{"formula": "TiW₂Ta", "sg": "C2/m", "xc": "SevenNet-l3i5 (machine-learned potential)", "min. optical phonon freq. at Γ (imag. as negative) [1/cm]": 84.05}
{"formula": "GaAlIn₄N₆", "sg": "Pm", "case": "-1% uniaxial strain parallel to [100]", "xc": "DFT-PBEsol", "min. optical phonon freq. at Γ (imag. as negative) [1/cm]": 77.33}